When the reaction Ru(EtCp)2 → C14H17Ru* + H* (by C-H scission; Ru(EtCp)2 = bis(ethylcyclopentadienyl)ruthenium) at a full inhibitor layer of butanal (bound by butanal → C4H7O* + ½ H2; 5.9 per nm²) on bare Mo(110) surface (1.54 nm² supercell) is calculated with optB88-vdW//r2SCAN+rVV10 (remark: not checked against measurements; the inhibitors move aside, over an unknown barrier), the reaction energy (from the separated reactants to the adsorbed products) is 1.86 eV.
We ran rev-vdW-DF2 on CH<sub>3</sub>CHCH<sub>2</sub> adsorbed on Ir(211) already carrying 3.7 O adatoms per square nanometre (surface cell area 1.09 nm²) and found that its shortest bond from adsorbate C to surface Ir is 2.19 Å, its longest C-H bond length within the adsorbate is 1.10 Å and its longest C-C bond length within the adsorbate is 1.50 Å.
We ran r2SCAN + T-matrix and Boltzmann transport on N on O's site in alpha-Al2O3 (space group R-3c) (charge +5, N relaxed off the site, like an interstitial beside a vacancy, no free-carrier scattering, 1e20 defects/cm³, averaged over directions) (remark: this method missed its lab check on dopants that give free carriers; the defect's scattering is probably a little low) and found that its reduction of the lattice thermal conductivity at 300 K is 36 % and its added thermal resistivity at 300 K is 14 m K/kW.
We ran rev-vdW-DF2 on butanal adsorbed on bare Ru(0001) (coverage 0.99 per nm², intact) and found that its shortest bond from adsorbate C to surface Ru is 2.18 Å.
When loss of NH<sub>2</sub> from gas-phase Ir(NH<sub>2</sub>)<sub>2</sub>⁺ to form Ir(NH<sub>2</sub>)⁺ is calculated with ωB97M-V//ωB97X-D3(BJ) (remark: not checked against measurements; a ground state's spin is unsure), the dissociation energy at 0 K is 3.61 eV.
We ran r2SCAN+rVV10 on a free-standing HfO<sub>2</sub> slab (parent phase: tetragonal P42/nmc, orientation: (112), cation layers: 8) (hkl for a 3.6 × 3.6 × 5.2 Å cell, 1 O_ads (peroxo) per 36 Å² cell per side) (remark: not checked against measurements) and found that its spacing between cation layers 1 and 2 (counted from the face with the higher vacuum level) is 1.592 Å, its spacing between cation layers 2 and 3 (counted from the face with the higher vacuum level) is 1.898 Å, its spacing between cation layers 3 and 4 (counted from the face with the higher vacuum level) is 1.816 Å, its spacing between cation layers 4 and 5 (counted from the face with the higher vacuum level) is 1.810 Å, its spacing between cation layers 5 and 6 (counted from the face with the higher vacuum level) is 1.802 Å and its spacing between cation layers 6 and 7 (counted from the face with the higher vacuum level) is 1.937 Å.
We ran optB86b-vdW on a 5-layer stack of MoS2 in AbA CaC AbA BaB AcA stacking (atomic planes listed from the bottom, A/B/C for anions and a/b/c for cations) (remark: not checked against measurements) and found that its spacing between the facing atomic planes of layers 1 and 2 (from the bottom) is 3.038 Å, its spacing between the facing atomic planes of layers 2 and 3 (from the bottom) is 3.036 Å, its spacing between the facing atomic planes of layers 3 and 4 (from the bottom) is 3.059 Å and its spacing between the facing atomic planes of layers 4 and 5 (from the bottom) is 3.038 Å.
We ran harmonic transition-state theory on rev-vdW-DF2 on splitting of Rh(C2H4)Cl2* into co-products RhCl2* and C2H4* on the (111) face of rhodium (remark: this method missed its lab check on barriers) and found that its log10 of the forward rate constant in s⁻¹ (200 °C) is 8.7, its log10 of the forward rate constant in s⁻¹ (300 °C) is 9.4, its log10 of the forward rate constant in s⁻¹ (400 °C) is 9.8 and its log10 of the backward rate constant in s⁻¹ (300 °C, per site at unit coverages) is 8.9.
We ran PBE0-D3(BJ)//ωB97X-D3(BJ) on gaseous SiMe(OEt) (name: ethoxo(methyl)silicon) (remark: not checked against measurements; more diffuse functions might bind the anion more; the ion is at best metastable) and found that its adiabatic electron affinity is 0.22 eV and its anion vertical detachment energy is 0.34 eV.
When V_O near the SiO<sub>2</sub>/Si(001) interface, model 2 (5.0 Å into the amorphous SiO2 from interface 1, total charge +1, reaction: Si-H-Si → Si-Si + H on a nearby anion) is calculated with r2SCAN + harmonic transition-state theory (remark: one path at one site in one model; only H's modes are counted; no tunnelling; not checked against measurements), the kinetic isotope effect on the forward rate, hydrogen over deuterium (at 125 °C) is 1.7 and the kinetic isotope effect on the forward rate, hydrogen over deuterium (at 400 °C) is 1.5.
We ran r2SCAN + T-matrix and Boltzmann transport on aluminum on the germanium site in argutite (GeO<sub>2</sub>) (charge -1, defect conc. 1E20 cm-3, w/o free-carrier scattering) (remark: this method missed its lab check on dopants that give free carriers; the defect's scattering is probably a little low) and found that its lattice thermal conductivity at 300 K (perpendicular to c) is 42.0 W/(m K) and its lattice thermal conductivity at 300 K (along c) is 65.2 W/(m K).
We ran DFT-PBEsol on a single Ru atom adsorbed on clean RuAl(110) (adsorption only, no surface reaction) (remark: the same calculation in r2SCAN+rVV10 missed its lab check) and found that its binding energy against the free atom (positive if bound) is 6.12 eV.